formula  symmetry  theory  remark  ΔEf [eV/atom]
ZnCuAg₄  C2/m  DFT (r2SCAN)  -  0.04
In₂AlGa₃P₄Sb₂  Cm  DFT (LDA)  doubtful: it includes the strain energy of another functional's geometry  -0.19
Ga₇As₄Sb₃  R3m  MACE-MPA-0 (machine-learned potential)  -  -0.24
Al2H5F  C2  RPA@r2SCAN  -  -0.69